{"formula": "(0 1 0)-oriented Al5Zn2Sr surface", "sg": "#71", "case": "14.6 Å thick film", "xc": "DFT-PBEsol", "computed band gap [eV]": 0.0}
{"formula": "Co2CaP2", "sg": "#139", "xc": "DFT-PBEsol", "computed band gap [eV]": 0.0}
{"formula": "(0 1 0)-oriented Sn2Ni3Sb2 surface", "sg": "#8", "case": "6.0 Å thick film", "xc": "DFT-PBEsol", "computed band gap [eV]": 0.0}
{"formula": "MgNi6In5", "sg": "C2/m", "case": "(100) surface, 19.6 Å film", "xc": "DFT-HSE06", "computed band gap [eV]": 0.0}
{"formula": "(1 1 0)-oriented Ti3Pb2O8 surface", "sg": "#12", "case": "16.0 Å thick film", "xc": "HISS", "computed band gap [eV]": 4.1}
{"formula": "(0 1 0)-oriented GaTlO2 surface", "sg": "#46", "case": "4.0 Å thick film", "xc": "DFT-HSE06", "computed band gap [eV]": 3.2}
{"formula": "ZnCdS2", "case": "(110)-oriented film, ~10 Å thick ({21-30} of the parent hexagonal lattice), outermost S replaced by Te", "xc": "DFT-HSE06", "computed band gap [eV]": 2.3}
{"formula": "(3 1 1)-oriented α-polonium surface", "case": "8.0 Å thick film", "xc": "DFT-HSE06", "computed band gap [eV]": 0.0, "experiment": "bulk Po (Pm-3m): band gap = 0 eV (metallic, no gap)"}
{"formula": "RhCoNb2", "sg": "#12", "xc": "DFT-HSE06", "computed band gap [eV]": 0.0}
{"formula": "(1 0 1)-oriented Ga3NbZr4 surface", "sg": "#140", "case": "7.0 Å thick film", "xc": "DFT-HSE06", "computed band gap [eV]": 0.0}
{"formula": "GaLaCaS4", "sg": "#11", "xc": "WC", "computed band gap [eV]": 1.3}
{"formula": "(0 0 1)-oriented Zn4Ag surface", "sg": "#12", "case": "11.0 Å thick film", "xc": "HSE12s", "computed band gap [eV]": 0.0}
{"formula": "(1 0 1)-oriented Sn2Ir2Ba surface", "sg": "#139", "case": "8.3 Å thick film", "xc": "DFT-PBEsol", "computed band gap [eV]": 0.0}
{"formula": "NaSbS2", "case": "(001) film, about 11 Å thick, with Ag for the outermost Na", "xc": "HSEsol", "computed band gap [eV]": 0.8}
{"formula": "(10-10)-oriented InMg5 surface", "sg": "#155", "case": "9.5 Å thick film", "xc": "DFT-PBEsol", "computed band gap [eV]": 0.0}
{"formula": "AgZn2GaS4", "case": "(100) film, about 11 Å thick ({110} on the underlying tetragonal axes)", "xc": "HISS+SOC", "computed band gap [eV]": 3.0}
{"formula": "Rb2ReCl6", "sg": "Fm-3m", "xc": "GW (G0W0@r2SCAN)", "remark": "not the ground state", "computed band gap [eV]": 3.9}
{"formula": "(0 1 0)-oriented Sn4Au4Cu3Ag surface", "sg": "#12", "case": "6.5 Å thick film", "xc": "HISS", "computed band gap [eV]": 0.0}
{"formula": "V5W4Cr", "sg": "P4/mmm", "case": "(110) surface, 6.4 Å film", "xc": "HSE12s", "computed band gap [eV]": 0.0}
{"formula": "PtSn3S8", "sg": "#166", "case": "2D form, 1 monolayer", "xc": "LAK", "computed band gap [eV]": 2.0}
{"formula": "(11-20)-oriented SnPbTe2 surface", "sg": "#166", "case": "9.0 Å thick film", "xc": "DFT-HSE06", "computed band gap [eV]": 1.1}
{"formula": "(1 0 0)-oriented Al5Cu3 surface", "sg": "#12", "case": "13.9 Å thick film", "xc": "DFT-PBEsol", "computed band gap [eV]": 0.0}
{"formula": "(0 1 0)-oriented Zn2CdTe3 surface", "sg": "#44", "case": "13.2 Å thick film", "xc": "DFT-HSE06", "computed band gap [eV]": 2.2}
{"formula": "(0 1 0)-oriented In2Zn4Zr3 surface", "sg": "#12", "case": "8.8 Å thick film", "xc": "DFT-HSE06", "computed band gap [eV]": 0.0}